DFT (PBE) run on tetragonal Hf₂Zr₃CN₄ (space group I4mm, no. 107), +2% [110] uniaxial strain, lateral dimensions fixed finished: density of states within about 0.2 eV of the Fermi level = 0.314 states/eV per atom, energy relative to the unstrained cell = 7.232 meV/atom, uniaxial stress, positive in tension = 9.369 GPa
DFT (PBEsol) run on rhombohedral tantalum tungsten silicide (TaWSi₂) (space group R3̄m, no. 166) finished: density of states within about 0.2 eV of the Fermi level = 0.736 states/eV per atom, mean Fermi velocity = 4.621 10⁵ m/s
rSCAN run on SnGe4C (space group P3m1) finished: density of states within about 0.2 eV of the Fermi level = 0.125 states/eV per atom
DFT-LDA run on orthorhombic cobalt nickel boride (CoNi₃B₂) (space group Fmm2, no. 42), under biaxial strain of -0.75% in the (001) plane finished: density of states within about 0.2 eV of the Fermi level = 0.787 states/eV per atom, spin polarisation near the Fermi level = -12.81 %, largest spin moment on one atom = 0.396 μB
DFT (PBE) run on HfTiSe₂Te₂, 2D slab, uniaxial strain of +2.4% in the sheet plane, transverse to the shortest primitive vector, no Poisson relaxation finished: density of states within about 0.2 eV of the Fermi level = 0.251 states/eV per atom, energy relative to the unstrained cell = 4.060 meV/atom, uniaxial stress, positive in tension = 1.261 N/m
DFT-LDA run on rhombohedral intermetallic IrCu₆Al (space group R3̄m, no. 166), under biaxial strain of -3% in the (0001) plane finished: density of states within about 0.2 eV of the Fermi level = 0.482 states/eV per atom, energy relative to the unstrained cell = 24.99 meV/atom, mean in-plane stress, positive in tension = -11.66 GPa
DFT (PBE) run on tetragonal intermetallic MnFeNi₆ (space group P4/mmm, no. 123) finished: density of states within about 0.2 eV of the Fermi level = 0.725 states/eV per atom, spin polarisation near the Fermi level = -42.31 %, largest spin moment on one atom = 3.339 μB
optB88-vdW run on D022 VPt3 (space group I4/mmm), -3% uniaxial strain along [110] finished: density of states within about 0.2 eV of the Fermi level = 0.844 states/eV per atom, mean Fermi velocity = 3.467 10⁵ m/s, spin polarisation near the Fermi level = 27.13 %, largest spin moment on one atom = 0.623 μB [measured: unstrained VPt3 (phase not stated): ordered moment 1 μB (for V, 1.7 K, atomically ordered)]
DFT (PBE) run on Cu₂Sb₂Se₅, 2D slab, isotropic in-plane strain of +2% finished: density of states within about 0.2 eV of the Fermi level = 0.690 states/eV per atom, energy relative to the unstrained cell = 4.826 meV/atom, mean in-plane stress, positive in tension = 2.749 N/m
DFT (PBEsol) run on cubic Fe (iron) (space group Im3̄m, no. 229), under biaxial strain of -0.8% in the (001) plane finished: density of states within about 0.2 eV of the Fermi level = 0.922 states/eV per atom, mean Fermi velocity = 4.377 10⁵ m/s, spin polarisation near the Fermi level = 40.04 %, largest spin moment on one atom = 2.064 μB [measured: unstrained Fe (α, Im-3m): ordered moment 2.175 μB (for Fe, 300 K, spin moment)]
DFT-LDA run on ZrTiSe4 (space group P2/m), +1.5% biaxial strain in the (100) plane (remark: doubtful) finished: density of states within about 0.2 eV of the Fermi level = 0.211 states/eV per atom
DFT-LDA run on cubic intermetallic Ca₃Pb (space group Pm3̄m, no. 221), under uniaxial strain of +1.6% in the [001] direction (remark: doubtful) finished: density of states within about 0.2 eV of the Fermi level = 0.307 states/eV per atom
r2SCAN meta-GGA run on NbCrCSi (space group Pmm2) finished: density of states within about 0.2 eV of the Fermi level = 0.644 states/eV per atom, mean Fermi velocity = 2.394 10⁵ m/s
r2SCAN meta-GGA run on hexagonal close-packed palladium, shear strain of +2.25% between the [11̄00] and [0001] directions finished: density of states within about 0.2 eV of the Fermi level = 2.207 states/eV per atom, mean Fermi velocity = 2.362 10⁵ m/s, energy relative to the unstrained cell = 0.702 meV/atom, shear stress = 0.625 GPa
DFT (PBEsol) run on ruthenium palladium aluminum iodide (RuPd₄AlI₂), 2D slab, isotropic in-plane strain of +2% finished: density of states within about 0.2 eV of the Fermi level = 0.946 states/eV per atom, energy relative to the unstrained cell = 6.341 meV/atom, mean in-plane stress, positive in tension = 2.226 N/m
DFT (PBE) run on Ti3Nb (space group Pm-3m) finished: density of states within about 0.2 eV of the Fermi level = 1.600 states/eV per atom, mean Fermi velocity = 3.361 10⁵ m/s